DFT results

At the r2SCAN meta-GGA level, the (010) face of Mg2AsN3 (Cmc21, #36) (terminated by N over Mg2As) shows an E − E_VBM of occupied surface states of 0.20 eV, an energy of the lowest unoccupied surface state below the CBM of 0.71 eV and an average surface stress (f_xx + f_yy)/2 (positive in tension) of -1.1 N/m.